Calculated properties

We ran r2SCAN on ZnMnSe2 [R3m] and found that its quadrupole coupling size (Mn) is 2.80 MHz and its highest NQR line (Mn) is 0.766 MHz.

When ZnMoF5 [P21/c] is calculated with r2SCAN+U, the quadrupole coupling size (Mo) is 2.52 MHz and the highest NQR line (Mo) is 0.729 MHz.